Simulation summary

BaCaZr2O6 (P4/mmm); PBEsol; D_calc: 5.343 g cm⁻³; average nearest-neighbor distance ⟨dNN⟩: 2.226 Å; unit-cell edge length a: 4.138 Å; c lattice constant: 8.272 Å; mean distance d_avg of the 6 nearest atoms from the Zr site: 2.069 Å
WRuC (R3m); PBEsol; D_calc: 14.28 g cm⁻³; average nearest-neighbor distance ⟨dNN⟩: 2.105 Å; unit-cell edge length a: 2.894 Å; c lattice constant: 14.28 Å; mean distance d_avg of the 3 nearest atoms from the Ru site: 2.083 Å
HgSiF6 (P4/mmm); r2SCAN+D3(BJ); D_calc: 3.931 g cm⁻³; average nearest-neighbor distance ⟨dNN⟩: 1.857 Å; unit-cell edge length a: 4.058 Å; c lattice constant: 8.793 Å; mean distance d_avg of the 2 nearest atoms from the Si site: 1.571 Å
HfVSi8C10 (Cm); PBE; D_calc: 4.271 g cm⁻³; average nearest-neighbor distance ⟨dNN⟩: 1.907 Å; unit-cell edge length a: 5.459 Å; lattice parameter b: 15.94 Å; c lattice constant: 5.457 Å; angle between the a and c axes of the conventional cell: 109.9 degrees
Pb2FeN2 (I4/mmm); PBEsol; D_calc: 9.871 g cm⁻³; average nearest-neighbor distance ⟨dNN⟩: 2.022 Å; unit-cell edge length a: 3.794 Å; c lattice constant: 11.65 Å; mean distance d_avg of the 2 nearest atoms from the Fe site: 1.809 Å
HfZrGe2O8 (C222); PBEsol; D_calc: 6.105 g cm⁻³; average nearest-neighbor distance ⟨dNN⟩: 1.928 Å; unit-cell edge length a: 5.388 Å; lattice parameter b: 10.17 Å; c lattice constant: 5.388 Å; mean distance d_avg of the 6 nearest atoms from the Ge site: 1.925 Å
pyrite-type PdSe2, +1.5% isotropic strain within the (110) plane; r2SCAN; D_calc: 7.155 g cm⁻³; average nearest-neighbor distance ⟨dNN⟩: 2.462 Å; shortest Pd nearest-neighbour distance: 2.596 Å; longest Pd bond length in the first coordination shell: 2.660 Å; strain along the (110) plane normal: -1.827 % [experimental value: unstrained PdSe2 (distorted pyrite-type orthorhombic, Pbca): density = 6.77 g/cm³]
InAg2AsO4 (I-42m); PBE; D_calc: 5.772 g cm⁻³; average nearest-neighbor distance ⟨dNN⟩: 2.013 Å; unit-cell edge length a: 5.549 Å; c lattice constant: 8.774 Å; mean distance d_avg of the 8 nearest atoms from the In site: 3.104 Å
BiGaO3 (R-3); PBEsol; D_calc: 7.534 g cm⁻³; average nearest-neighbor distance ⟨dNN⟩: 2.007 Å; unit-cell edge length a: 5.182 Å; c lattice constant: 18.58 Å; mean distance d_avg of the 6 nearest atoms from the Ga site: 1.985 Å
LiBPbO4 (I-4); r2SCAN; D_calc: 5.884 g cm⁻³; average nearest-neighbor distance ⟨dNN⟩: 1.628 Å; unit-cell edge length a: 4.813 Å; c lattice constant: 7.040 Å; mean distance d_avg of the 4 nearest atoms from the Pb site: 2.088 Å
GaAl3N4 (P3m1); PBE; D_calc: 3.931 g cm⁻³; average nearest-neighbor distance ⟨dNN⟩: 1.914 Å; unit-cell edge length a: 3.150 Å; c lattice constant: 10.16 Å; mean distance d_avg of the 4 nearest atoms from the Ga site: 1.953 Å
La2Si2O7 (Cmc21); PBEsol; D_calc: 5.956 g cm⁻³; average nearest-neighbor distance ⟨dNN⟩: 1.845 Å; unit-cell edge length a: 3.614 Å; lattice parameter b: 24.62 Å; c lattice constant: 5.590 Å; Si-site bond distance averaged over the first neighbor shell: 1.830 Å [experimental value: La2Si2O7 (monoclinic, P21/c): density = 4.85 g/cm³]